First-principles data

Formula & Symmetry & System & Theory & Remark & Result \\
\hline
2H-MoS2 & P63/mmc & N on S's site next to Ta on Mo's site, 2H polytype, at the measured lattice, charge 0, atom: Mo with 1 N at 2.00 Å and 5 S at 2.40 to 2.43 Å, 2.0 Å from the defect & r²SCAN ΔSCF & such values missed their lab check, which had only other elements & ΔEB(Mo 3d) relative to the perfect crystal -0.12 eV; initial-state Mo 3d binding-energy shift with respect to the pristine crystal -0.08 eV; screening contribution to the Mo 3d binding-energy shift with respect to the pristine crystal -0.04 eV \\
gas-phase abstraction step Al(CH3CH(CH3)O)(CH3)2 + H → Al(CH3C(CH3)O)(CH3)2 + H2 & - & - & r²SCAN-D4//ωB97X-D3(BJ) & - & heat of reaction ΔH at 298 K -65.9 kJ mol⁻¹ \\
rutile-phase GeO2 (space group P42/mnm) with 2.08% of the Ge atoms replaced by Zr (7.5×10²⁰ cm⁻³) & - & periodic neutral impurities, r2SCAN lattice of the undoped host, spin-orbit coupling neglected & LAK on r²SCAN geometries & not checked against measurements & Ē_d − EV of the lowest Zr d level in the CB 4.52 eV; minimum energy of the lowest Zr d level in the CB, measured from the valence band maximum 4.45 eV; E_top − E_VBM of the lowest Zr d resonance in the conduction band 4.58 eV; electron filling of the lowest Zr d-derived level in the conduction band 0.0 %; localization on Zr of the lowest Zr d level in the CB 60 % \\
Ga2O3 (amorphous) & - & O atom (bonded to 3 Ga; 2.38 Å from the defect) at interstitial H (charge -1; as H on metal; nearest metals Ga at 1.5 Å, Ga at 2.2 Å, Ga at 2.7 Å, Ga at 2.8 Å and Ga at 2.9 Å) & LAK on r²SCAN geometries & such values missed their lab check; a learned potential made the glass; usually not the lowest form at this charge & ¹⁷O quadrupole coupling C_Q (eQV_zz/h) 6.08 MHz \\
interstitial oxygen near the GeO2/Ge(001) heterointerface & - & site in a-GeO2 at 0.6 Å from interface no. 1, coordinated by 2 Ge in the 0 state and by 2 Ge in the -2 state & HISS & one site in one model; one charge is only metastable; the defect moves or rebonds away from this site; the same calculation in HSE06 missed its lab check & ε(0/-2) − E_VBM, Ge 1.39 eV \\
ferroelectric orthorhombic HfO2 & - & H interstitial next to a Ti-on-Hf substitution, charge-state-specific ground-state geometry & HSE & the supercell may bias an open shell's anisotropy; not checked against measurements & formation energy change ΔE_form of the defect in charge state 0 for a -1.5% hydrostatic change in cell volume -8 meV; formation energy change ΔE_form of the defect in charge state 0 for a +1.5% hydrostatic change in cell volume -1 meV; E_form(ε_biax = -2%) − E_form(ε_biax = 0), (001) plane, q = 0 -74 meV; E_form(ε_biax = +2%) − E_form(ε_biax = 0), (001) plane, q = 0 6 meV; ΔEf (q = 0) at -1% strain under uniaxial stress along [100] -9 meV; ΔEf (q = 0) at +1% strain under uniaxial stress along [100] 5 meV \\
a-InGaZnO (In:Ga:Zn = 2:1:1) & - & Ga atom (bonded to 4 O; 3.63 Å from the defect) at an O vacancy with one H 2.6 Å away (charge -1; as H on metal; the missing O was bonded to 1 In, 1 Ga and 2 Zn; the metals nearest to the vacant site are Ga at 1.6 Å, In at 1.7 Å, Zn at 2.2 Å, Zn at 2.3 Å and Zn at 3.6 Å) & r²SCAN & not checked against measurements; a learned potential made the glass; metals trap two of the electrons, and in HSE06 such forms are almost never as stable as charge +1; without the cell's charged background, about 0.2 eV higher per unit of positive charge; with the core hole its sign may differ & Ga 1s XPS binding energy shift (initial-state approximation) referenced to the mean of all Ga sites in the defect-free film -0.17 eV; initial-state contribution to the Ga 1s binding energy shift, referenced to the same atom with no defect present -0.07 eV \\
GaN & - & N-on-Ga antisite, charge +3, Cs symmetry, local vibrational mode: the 3rd highest of 6 & r²SCAN & - & harmonic frequency ω 869 1/cm; harmonic wavenumber after ¹⁴N → ¹⁵N isotopic substitution at the defect N atom 866 1/cm \\